Calculated properties

crystal & space group & case & theory & remark & defect formation enthalpy ΔH$_{f}$ [eV] \\
\hline
FeRh2Al3 & P4/mmm & neutral Fe vacancy, 24-atom cell, from the pure elements & WC & doubtful: it includes the strain energy of another functional's geometry & 0.97 \\
VCu$_{2}$AgSe$_{4}$ & P$\bar{4}$2m & neutral silver on the copper site, pure-element reservoirs, 32-atom supercell & SevenNet-0 (machine-learned potential) & - & 0.47 \\
In$_{12}$YCa$_{3}$ & P4/mmm & neutral vacancy on the indium sublattice (site 2 of 5), pure-element reservoirs, 32-atom supercell & PBEsol & - & 1.14 \\
Cs$_{2}$SeCl$_{6}$ & Fm$\bar{3}$m & neutral cesium interstitial, pure-element reservoirs, 36-atom supercell & MACE-MPA-0 (machine-learned potential) & - & -1.39 \\